Compound, System, Functional, Remark, "Energy required for removal at the least strongly held site found, any ligands being taken from the surface [eV]"
"Au(100) slab, initially bare, with F surface coverage of 11.9 atoms per square nanometre", "removal of one surface atom as AuF2(g), 1.34 nm² supercell", RPBE//r2SCAN+rVV10, "not checked against measurements; a rebuilt layer, which a real surface needn't reach; an upper bound", 1.04
"O adsorbed on clean cubic TaN(100), coverage 15.6 nm⁻²", "removal of one surface atom as NO(g), 0.77 nm² supercell", rev-vdW-DF2//r2SCAN+rVV10, "not checked against measurements; a rebuilt layer, which a real surface needn't reach; an upper bound; r2SCAN+rVV10's magnetism here may be an artefact; the slab may be too thin; the starting surface has a lower form", 7.04
Si(100)(2×1)-Br (one Br atop each dimer atom) with 1.7 F per nm² substituted for Br, "removal of one surface atom as SiF(g), 1.18 nm² supercell", r2SCAN+rVV10, not checked against measurements; an upper bound, 6.20
"initially bare diamond(100), with symmetric dimers (2×1), after adsorbing 7.9 HCl per nm²", "removal of one surface atom as CCl2(g), 1.01 nm² supercell", RPBE//r2SCAN+rVV10, not checked against measurements; an upper bound; r2SCAN+rVV10's magnetism here may be an artefact, 7.80
"initially unmodified, bare monoclinic WO₃(001) in which 0.9 O per square nanometre have each given way to 2 F", "removal of one surface atom as WO2F2(g), 1.08 nm² supercell", HSE06//r2SCAN+rVV10, not checked against measurements; an upper bound, 3.45
"Rh(100) slab, initially bare, with I surface coverage of 13.9 atoms per square nanometre", "removal of one surface atom as RhI4(g), 1.15 nm² supercell", rev-vdW-DF2//r2SCAN+rVV10, "not checked against measurements; a rebuilt layer, which a real surface needn't reach; an upper bound; r2SCAN+rVV10's magnetism here may be an artefact", 1.93
"SrO-terminated (001) face of tetragonal SrTiO₃, bare to begin with, after each of 0.8 O per nm² is replaced by 2 Cl", "removal of one surface atom as SrCl2(g), 1.21 nm² supercell", HSE06//r2SCAN+rVV10, not checked against measurements; an upper bound, 5.18
"H-covered InP(110) at a coverage of 10.9 H atoms/nm², starting from the clean surface", "removal of one surface atom as PH3(g), 1.47 nm² supercell", RPBE//r2SCAN+rVV10, "not checked against measurements; a rebuilt layer, which a real surface needn't reach; an upper bound", 0.18
"initially bare 4H-SiC(11-20), after adsorbing 14.9 F per nm²", "removal of one surface atom as SiF3(g), 1.07 nm² cell", r2SCAN+rVV10, "not checked against measurements; a rebuilt layer, which a real surface needn't reach; an upper bound", 3.48
α-quartz SiO₂ (0001) carrying 9.7 F/nm² and an adsorbed HF coverage of 2.8 per nm², "removal of one surface atom as H2O(g), 1.44 nm² supercell", HSE06//r2SCAN+rVV10, "not checked against measurements; a rebuilt layer, which a real surface needn't reach; an upper bound", 0.55
"Ru(101̄0) slab, initially bare, with F surface coverage of 2.2 atoms per square nanometre", "removal of one surface atom as Ru(g), 0.92 nm² supercell", r2SCAN+rVV10, not checked against measurements; an upper bound; its electronic state is in doubt; not fully relaxed; r2SCAN+rVV10's magnetism here may be an artefact, 7.90
"amorphous Si₂N₂O functionalized with 1.7 NH₂, 3.4 OH and 3.4 NH nm⁻², plus 6.8 adsorbed HCl nm⁻²", "removal of one surface atom as SiCl4(g), 1.18 nm² supercell", RPBE//r2SCAN+rVV10, "not checked against measurements; a rebuilt layer, which a real surface needn't reach; an upper bound; one patch of a glass that a learned potential made; the starting surface has a lower form", 3.18
β-Si₃N₄(0001) (initially 6.0 F/nm² + 6.0 NH/nm²) after 1.3 (N → 3 F) exchanges per nm², "removal of one surface atom as SiF4(g), 1.50 nm² supercell", RPBE//r2SCAN+rVV10, "not checked against measurements; a rebuilt layer, which a real surface needn't reach; an upper bound", 2.90
"initially bare W(110), after adsorbing 1.2 I per nm²", "removal of one surface atom as W(g), 0.85 nm² cell", rev-vdW-DF2//r2SCAN+rVV10, not checked against measurements; an upper bound, 10.05
Ge(111) with a full top-site H termination (one H per top Ge atom) after adsorbing 4.8 H per nm², "removal of one surface atom as GeH4(g), 1.25 nm² supercell", HSE06//r2SCAN+rVV10, "not checked against measurements; a rebuilt layer, which a real surface needn't reach; an upper bound", 1.25
"initially bare α-Al2O3(1-102), after replacing 1.6 O per nm² by 2 Cl each", "removal of one surface atom as AlCl3(g), 1.22 nm² cell", r2SCAN+rVV10, "not checked against measurements; a rebuilt layer, which a real surface needn't reach; an upper bound", 4.48
"initially bare In0.5Ga0.5As(110), after adsorbing 4.1 Cl per nm²", "removal of one surface atom as InCl3(g), 1.46 nm² cell", HSE06//r2SCAN+rVV10, "not checked against measurements; a rebuilt layer, which a real surface needn't reach; an upper bound; the alloy is an ordered stand-in", 2.52
"initially bare rutile SnO2(110), after adsorbing 3.1 HBr per nm²", "removal of one surface atom as SnBr4(g), 1.29 nm² cell", RPBE//r2SCAN+rVV10, not checked against measurements; an upper bound; sensitive to the slab's thickness, 3.51
"rearranged form of fluorinated hexagonal La2O3(0001), with F, after adsorbing 6.7 HF per nm²", "removal of one surface atom as LaF3(g), 1.20 nm² cell", HSE06//r2SCAN+rVV10, "not checked against measurements; a rebuilt layer, which a real surface needn't reach; an upper bound", 4.33
"initially bare Si0.5Ge0.5(100), with buckled dimers (p(2×2)), after adsorbing 13.1 H per nm²", "removal of one surface atom as GeH2(g), 1.23 nm² cell", RPBE//r2SCAN+rVV10, "not checked against measurements; a rebuilt layer, which a real surface needn't reach; an upper bound; one random arrangement of the alloy", 2.05
"rearranged form of bare C54-TiSi₂(001), after adsorbing 3.8 F per nm²", "removal of one surface atom as TiF(g), 1.57 nm² supercell", RPBE//r2SCAN+rVV10, "not checked against measurements; a rebuilt layer, which a real surface needn't reach; an upper bound", 5.22
"Mo(211) slab, initially bare, with Br surface coverage of 12.4 atoms per square nanometre", "removal of one surface atom as MoBr3(g), 0.97 nm² supercell", RPBE//r2SCAN+rVV10, "not checked against measurements; a rebuilt layer, which a real surface needn't reach; an upper bound; r2SCAN+rVV10's magnetism here may be an artefact", -0.10
"initially bare Cu(100), after adsorbing 23.7 F per nm²", "removal of one surface atom as CuF2(g), 1.01 nm² cell", RPBE//r2SCAN+rVV10, "not checked against measurements; a rebuilt layer, which a real surface needn't reach; an upper bound", 1.20
"AlN(0001) with every outermost Al singly capped (OH:H₂O = 3:1), after adsorptive uptake of 4.0 HF nm⁻²", "removal of one surface atom as NH3(g), 1.00 nm² supercell", rev-vdW-DF2//r2SCAN+rVV10, "not checked against measurements; a rebuilt layer, which a real surface needn't reach; an upper bound; the polar slab has an unscreened field; the starting surface has a lower form", 2.05